Computed values

[DFT-LDA] Zr₂PbSrO₆ [Pmm2, orthorhombic], under biaxial strain of +1.6% in the (010) plane (remark: doubtful): mean electron mass = 1.36 electron masses
[GGA-PBE] PdPt2Co3O6 [C2/m], +2.4% biaxial strain in the (001) plane: density of states within about 0.4 eV of the Fermi level = 0.279 states/eV per atom
[SevenNet-0 (machine-learned potential)] CeSnO4 [C2/c]: bulk modulus = 138 GPa
[PBE+D3(BJ)] SnPtS2Se2 [P2/m]: energy of formation = -0.5 eV per atom
[GGA-PBEsol] AlInCO [P3m1, trigonal], under biaxial strain of -2.4% in the (0001) plane: energy relative to the unstrained cell = 13.13 meV/atom, mean in-plane stress, positive in tension = -6.502 GPa
[GW (G0W0 from PBE)] HgMgS₂ [R3m, rhombohedral]: calculated band gap = 1.5 eV
[GGA-PBEsol] Ti6SiSb [P-6m2], at 7.5 GPa: density of states within about 0.2 eV of the Fermi level = 1.057 states/eV per atom
[LAK] rock-salt TaC, uniaxially strained by +0.75% along [111] (remark: doubtful: it includes the strain energy of another functional's geometry): energy relative to the unstrained cell = -1.697 meV/atom